Calculated properties

clean Ag(111), ordered monolayer of the alkyne C20H38 (R-C≡CH → RCC* + ½ H2, R = octadecyl), 4.63 molecules per nm², 1 per cell; rev-vdW-DF2; number of gauche defects in the tails 0 per cell; number of adsorbate–surface bonds averaged over the molecules 3 per molecule; mean bond length between adsorbate C and surface Ag 2.30 Å
thermal W ALD on W(110) with W((CH3)3CN)2(N(CH3)2)2 as the precursor and then H2 as the co-reactant, doses: 10 Pa for 2 s then 100 Pa for 10 s, with 5 s purges; a mean-field microkinetic model on r2SCAN+rVV10//rev-vdW-DF2 (worse than guessing on published processes) (remark: this model missed its lab check; the model has no sink for the precursor's carbon, so any that stays limits growth; no growth of W, with solid WC favoured; that may be false, as this functional puts deposition too far uphill); net W deposition per ALD cycle at 100 °C 0.00 atoms/nm²; net W deposition per ALD cycle at 200 °C 0.00 atoms/nm²; net W deposition per ALD cycle at 300 °C 0.00 atoms/nm²; net W deposition per ALD cycle at 400 °C 0.00 atoms/nm²
ZrC (Fm-3m), interstitial Re; r²SCAN (remark: not checked against measurements); heat of solution of Re from bulk rhenium 8.63 eV
amorphous Ga-Zn oxide (Ga:Zn = 1:5), Ga atom (bonded to 4 O at 1.82 to 1.90 Å), defect-free, quenched sample 5; r²SCAN (remark: such values missed their lab check; a learned potential made the glass); NQCC C_Q for Ga-71 12.1 MHz; EFG asymmetry parameter η 0.74